Simulation summary

Ca₂Bi intermetallic [I4/mmm] by DFT-r2SCAN → calculated band gap Eg 0.1 eV
cesium dysprosium copper sulfide CsDy₂Cu₃S₅ [Cmcm] by DFT-r2SCAN (remark: 4f moments left out) → net magnetization 0.0 μB/atom